Within r2SCAN+rVV10, Cs6HfS4 (P63mc) is found to have a ⟨q_Bader⟩(Cs) of 0.62 e, a ⟨q_Bader⟩(Hf) of 1.99 e and a ⟨q_Bader⟩(S) of -1.38 e.
KBaOsO4 (I4mm) was studied in r²SCAN, where its separation of the two highest valence bands in the VBM spin channel equals 0.00 eV.
Within r²SCAN, Fe3Co (I4/mmm) is found to have a mean ε2 over 800–2500 nm (interband only, no Drude term) of 26.
PrPdIn (P-62m) was studied in r²SCAN, where its L* (CIELAB colour) equals 77, its a* value equals -3, its yellowness (b*) equals 6 and its chroma C* equals 6.
AgSe2O5 (Pbcn) was studied in r2SCAN shifted to the HSE06 gap, where its a-axis refractive index at 589 nm equals 2.41, its refractive index n along [010] at λ = 589 nm equals 2.48 and its refractive index along the c axis at 589 nm equals 2.33.
Within r²SCAN, Zr6GaP2 (P-62m) is found to have a V/N of 19.4 Å^3/atom.
Within r²SCAN, Cu2Zn3 (Fdd2) is found to have a V/N of 12.8 Å^3/atom.
Y2NiCu2 (C2/m) was studied in r²SCAN, where its L* (CIELAB colour) equals 81, its a* value equals 0.00, its yellowness (b*) equals 3 and its chroma C* equals 3.